First-principles data

r²SCAN+rVV10 predicts that one Ga atom on free-standing monolayer 1H-WSe2 with two neighbouring empty Se columns (at the transition state for passing through) has a distance from the sheet's mid-plane of 0.00 Å, a Bader charge of Ga of -0.14 e, a Hirshfeld moment of Ga of 0.02 μB, a net spin moment of 1 μB, a shortest Ga-W distance of 2.34 Å and a deformation energy of the sheet of 2.75 eV.
r²SCAN+rVV10 gives one N atom on free-standing monolayer h-BN with a four-atom hole (one B and its three neighbours) (at the TS for diffusion through the layer) (remark: bonds of the sheet break open; changing places with one of the sheet's atoms may be far easier) a distance from the sheet's mid-plane of 0.00 Å, a Bader charge of N of -1.61 e, a magnetic moment in the PAW sphere of N of 0.65 μB, a shortest distance from the guest N to the sheet's B of 1.39 Å, a largest displacement of an atom of the sheet of 0.28 Å and a deformation energy of the sheet of 1.09 eV.
r²SCAN+rVV10 predicts that one Sc atom on free-standing monolayer 1T-PtSe2 with two Se vacancies, one in each face and as close as they can be (at its deepest site) (remark: a lower state that displaces an atom of the sheet isn't counted) has a distance from the sheet's mid-plane of 1.26 Å, a Bader charge of Sc of 1.70 e, a Hirshfeld moment of Sc of 0.06 μB, a net spin moment of 1 μB, a shortest Sc-Pt distance of 2.45 Å and a shortest Sc-Se distance of 2.65 Å.
r²SCAN+rVV10 predicts that Ca adatom on a free-standing 1T-PtSe2 monolayer with a nearest-neighbour Se divacancy across the layer, one vacancy in the top and one in the bottom face (relaxed adsorption geometry) (remark: this method missed its lab check) has a distance from the sheet's mid-plane of 1.82 Å.
r²SCAN+rVV10 predicts that Hf adatom on a free-standing 1T-HfSe2 monolayer with a nearest-neighbour Se divacancy across the layer, one vacancy in the top and one in the bottom face (relaxed adsorption geometry) (remark: this method missed its lab check) has a distance from the sheet's mid-plane of 1.94 Å.
r²SCAN+rVV10 predicts that one In adatom on 2% biaxially tensile-strained free-standing monolayer 1H-MoS2 with two S vacancies, one on each face, as near as they can be (relaxed adsorption geometry) (remark: this method missed its lab check) has a distance from the sheet's mid-plane of 2.92 Å.
r²SCAN+rVV10 gives one Ar atom on free-standing graphene with a Stone-Wales defect (in its physisorption well) a distance from the sheet's mid-plane of 3.10 Å, a lateral distance from the defect's centre of 1.82 Å, a Bader charge of Ar of 0.00 e, a shortest distance from the guest Ar to the sheet's C of 3.52 Å, a largest displacement of an atom of the sheet of 0.03 Å and a net spin moment of 0.00 μB.
r²SCAN+rVV10 predicts that one P atom on free-standing pristine monolayer 1H-WS2 (at the transition state for passing through) has a distance from the sheet's mid-plane of 0.02 Å, a Bader charge of P of 0.20 e, a magnetic moment in the PAW sphere of P of 0.00 μB, a shortest distance from the guest P to the sheet's W of 2.21 Å, a largest displacement of an atom of the sheet of 0.38 Å and a deformation energy of the sheet of 3.86 eV.
r²SCAN+rVV10 predicts that one Ca atom on free-standing monolayer 1H-MoSe2 with two Se vacancies, one in each face and as close as they can be (where it lands) (remark: this method missed its lab check) has a distance from the sheet's mid-plane of 2.60 Å.
r²SCAN+rVV10 predicts that one Si atom on free-standing single-layer 1H-WSe2 with an opposite-face Se divacancy of minimal separation (at the landing position) (remark: bonds of the sheet break open) has a distance from the sheet's mid-plane of 1.23 Å, a Bader charge of Si of 0.32 e, a magnetic moment in the PAW sphere of Si of 0.00 μB, a shortest distance from the guest Si to the sheet's W of 2.34 Å, a largest displacement of an atom of the sheet of 0.41 Å and a net spin moment of 0.00 μB.
r²SCAN+rVV10 gives one Zr atom on free-standing monolayer 1H-WS2 with a vacancy of one W and all its six S neighbours (at the transition state for passing through) a distance from the sheet's mid-plane of 0.00 Å, a Bader charge of Zr of 1.31 e, a Hirshfeld moment of Zr of 0.30 μB, a net spin moment of 2 μB, a shortest Zr-W distance of 3.03 Å and a deformation energy of the sheet of 0.35 eV.
r²SCAN+rVV10 gives one Mn atom on free-standing monolayer h-BN with a single B vacancy, at 4% biaxial tension (transition-state structure for through-plane migration across the sheet) a distance from the sheet's mid-plane of 0.00 Å, a Bader charge of Mn of 1.51 e, a Hirshfeld moment of Mn of 3.57 μB, a net spin moment of 4 μB, a shortest Mn-N distance of 1.79 Å and a deformation energy of the sheet of 0.51 eV.
r²SCAN+rVV10 gives one Zr atom on free-standing monolayer 1T-TiS2 with two S vacancies, one in each face and as close as they can be (at its deepest site) (remark: at its deepest site the atom has taken the place of one Ti, which it pushed off; a lower state that displaces an atom of the sheet isn't counted) a distance from the sheet's mid-plane of 0.04 Å, a Bader charge of Zr of 1.96 e, a Hirshfeld moment of Zr of 0.03 μB, a net spin moment of 2 μB, a shortest Zr-S distance of 2.36 Å and a shortest Zr-Ti distance of 3.03 Å.
r²SCAN+rVV10 gives single Mg atom on freestanding 1H-phase MoTe2 monolayer with two Te vacancies on opposite faces at nearest sites (transition-state structure for through-plane migration across the sheet) a distance from the sheet's mid-plane of 1.44 Å, a Bader charge of Mg of 1.45 e, a Hirshfeld moment of Mg of 0.06 μB, a net spin moment of 2 μB, a shortest Mg-Mo distance of 2.82 Å and a deformation energy of the sheet of 2.15 eV.